Computed values

HSE06 at r²SCAN's lattice gives a complex of an O vacancy and Si on the Ge site (V_O–Si_Ge) in rutile GeO2 (No. 136) (charge 0, C2v symmetry, local vibrational mode: the 2nd highest of 2, in a phonon gap) (remark: its lab check passed, but had no case like this; may lie within the host's longitudinal optical band) a harmonic frequency of 480 cm^-1.